[HSE06] A-type Sc2O3: magnetic moment = 0.00 μ_B/atom